Simulation summary

Compound	Space group	Functional	Remark	E − E(P63/m) [meV atom⁻¹]
germanium nitride	I4̄3d, #220	PBEsol+D3(BJ)	doubtful: it includes the strain energy of another functional's geometry	28.55